Calculated properties

With a learned potential, harmonic, on a structure that the potential relaxed and DFT didn't, we obtain for KLiCdS2 (R3m) a wavenumber of the lowest-lying q = 0 optical phonon computed with an ML potential (negative for an unstable mode) of 18 cm⁻¹, a ML-potential frequency of the top Gamma-point phonon excluding the LO shift of 410 cm⁻¹, a lowest vibrational wavenumber among modes that double the unit cell (machine-learned force field, negative when imaginary) of 9 cm⁻¹, a most negative phonon frequency (MLIP, 0 if no imaginary modes) of 0 cm⁻¹, a MLIP maximum phonon frequency of 423 cm⁻¹ and an average vibrational frequency calculated with a machine-learned force field of 198 cm⁻¹.
With DFT (r2SCAN), we obtain for YAuTl (P-62m) a modulus of rigidity (G) of 37 GPa and a Young modulus of 98 GPa.
With r2SCAN+U+rVV10, we obtain for rhombohedral Cr4Ge3F24 (R-3) a V/N of 11.5 Å^3/atom.
Calculations on cubic Fe2IrSi (P-43m) with DFT (r2SCAN) yield a formation energy per atom of -0.39 eV/atom.